DFT results

## Au2 In3 Y2 in C2/m, no. 12
DFT (r2SCAN) results
real part of the dielectric function at 633 nm: -6.3
dielectric loss factor ε″ at 633 nm wavelength: 20

## Ba1 La3 Ru1 in C2/m, no. 12
DFT (r2SCAN) results
real part of the dielectric function at 633 nm: -2.4
dielectric loss factor ε″ at 633 nm wavelength: 17

## Al2 Cu1 Ni2 in C2/c, no. 15
DFT (r2SCAN) results
real part of the dielectric function at 633 nm: -5.9
dielectric loss factor ε″ at 633 nm wavelength: 15

## C1 Co1 Pd1 Sc2 in P4/mmm, no. 123
DFT (r2SCAN) results
real part of the dielectric function at 633 nm: 0.98
dielectric loss factor ε″ at 633 nm wavelength: 13

## Au1 Ca4 In1 in C2/c, no. 15
DFT (r2SCAN) results
real part of the dielectric function at 633 nm: -10
dielectric loss factor ε″ at 633 nm wavelength: 9.5

## Pt2ZnIn2 in Immm
DFT (r2SCAN) results
real part of the dielectric function at 633 nm: -6.0
dielectric loss factor ε″ at 633 nm wavelength: 8.4

## Ge2 Pd1 Sr2 in C2/m, no. 12
DFT (r2SCAN) results
real part of the dielectric function at 633 nm: 3.8
dielectric loss factor ε″ at 633 nm wavelength: 11

## Cu3 La3 Ni1 in Imm2, no. 44
DFT (r2SCAN) results
real part of the dielectric function at 633 nm: -7.5
dielectric loss factor ε″ at 633 nm wavelength: 17

## Al4 Nb1 Sc1 in F-43m, no. 216
DFT (r2SCAN) results
real part of the dielectric function at 633 nm: 6.9
dielectric loss factor ε″ at 633 nm wavelength: 33

## La2MgPd5 in I4mm
DFT (r2SCAN) results
real part of the dielectric function at 633 nm: -0.65
dielectric loss factor ε″ at 633 nm wavelength: 14

## Ca2 Ge3 Pt4 Y1 in P-4m2, no. 115
DFT (r2SCAN) results
real part of the dielectric function at 633 nm: -1.7
dielectric loss factor ε″ at 633 nm wavelength: 9.6

## Zr6Pt7Al16 in Fm-3m
DFT (r2SCAN) results
real part of the dielectric function at 633 nm: 8.3
dielectric loss factor ε″ at 633 nm wavelength: 19

## NiPt3 in R-3m
DFT (r2SCAN) results
real part of the dielectric function at 633 nm: -17
dielectric loss factor ε″ at 633 nm wavelength: 22

## Ni7 Si4 Y3 in C2/m, no. 12
DFT (r2SCAN) results
real part of the dielectric function at 633 nm: -1.5
dielectric loss factor ε″ at 633 nm wavelength: 20

## Sc5Zn24 in I-43m
DFT (r2SCAN) results
real part of the dielectric function at 633 nm: -4.5
dielectric loss factor ε″ at 633 nm wavelength: 24

## Al1 Ca1 Ir1 Zn1 in Amm2, no. 38
DFT (r2SCAN) results
real part of the dielectric function at 633 nm: -7.0
dielectric loss factor ε″ at 633 nm wavelength: 18